Calculated properties

We ran optB88-vdW//rev-vdW-DF2 on the surface reaction CH3C(O)NCH2(ads) + O(ads) → CH3C(O)NCH(ads) + OH(ads) on Co(0001) (remark: the same calculation in rev-vdW-DF2 missed its lab check) and found that its activation energy relative to the separately adsorbed reactants is 1.20 eV. We ran r2SCAN+rVV10//rev-vdW-DF2 on the surface reaction CH2CCH2(ads) + O(ads) → CH2CCH(ads) + OH(ads) on Mo(321) (remark: the same calculation in rev-vdW-DF2 missed its lab check) and found that its activation energy relative to the separately adsorbed reactants is 1.19 eV. We ran rev-vdW-DF2 on the reaction MoCl4* + SiH3* → MoCl3* + SiH3Cl* on Si-terminated tetragonal MoSi2(112) (remark: this method missed its lab check; further bonds break past the saddle) and found that its activation energy relative to the separately adsorbed reactants is 0.69 eV. We ran RPBE//rev-vdW-DF2 on the surface reaction CH3CC(ads) + O(ads) → CH2CC(ads) + OH(ads) on Cu(111) and found that its activation energy relative to the separately adsorbed reactants is 0.64 eV.